DFT results

Within DFT-PBEsol, a freestanding sheet of S1 Se1 Sn2 (remark: doubtful: the k-points may have missed a band edge, or a crossing of bands) is found to have a VBM depth below vacuum of 4.28 eV.
Within PBE+D3, Br1 I1 O2 Sb2 (space group P4mm) (remark: doubtful) is found to have a hole eff. mass (directional harmonic avg.) of 0.574 m_0.
Mg1 Nb2 O9 Sr3 (space group P3̄m1) was studied in SevenNet-l3i5 (machine-learned potential), where its minimum optical phonon frequency ω_min at the Γ point (imaginary modes negative) equals -70.52 cm^-1.
Within DFT-PBEsol, N2 Nb1 V1 (space group Pmm2) is found to have a longest N bond length in the first coordination shell of 2.173 Å.
Fe1 Li2 Te2 (space group P4̄m2) (spin polarization neglected) was studied in DFT-PBE, where its volume equals 23.6 Å³/atom.
Within DFT-PBE, In2 O5 Zn2 (space group P6₃/mmc) (remark: without LO-TO splitting) is found to have a top zone-centre optical mode of 649 cm^-1.
Si5 Sn1 (space group Imm2) was studied in HSE06@PBE, where its theoretical bandgap energy equals 0.87 eV.
Li2 Nb1 S6 Ta1 (space group R3̄) was studied in SevenNet-l3i5 (machine-learned potential), where its volume equals 19.1 Å³/atom.
Within DFT-PBEsol, Al4 Co3 (space group C2/m) is found to have a near-Fermi-level density of states (DOS, window half-width ≈ 0.2 eV) of 0.889 states/eV per atom.
Ga6Al2NAs7 (space group P3m1) was studied in GFN1-xTB (tight binding), where its elastic stiffness c44 equals 23.11 GPa, its VRH Poisson's ratio equals 0.307, its Vickers hardness predicted by an empirical model equals 4.154 GPa, its polycrystalline longitudinal elastic wave velocity v_l equals 4.547 km s⁻¹, its shear sound speed (polycrystalline) equals 2.401 km s⁻¹ and its elastic Debye temperature θ_D equals 285.3 K.
Hf1 O6 Si2 (space group C222) was studied in PET-OMAD-S (machine-learned potential), where its volume equals 16.9 Å³/atom.
Within DFT-PBEsol, Al2 Cu1 Ir1 (space group Cmme) ((010) biaxial strain, ε_∥ = +2.4%, ε_⊥ = 0) is found to have a mean distance to the closest neighbouring atom of 2.572 Å, a shortest center-to-vertex distance in the Ir coordination polyhedron of 2.582 Å and a longest Ir bond length in the first coordination shell of 3.236 Å.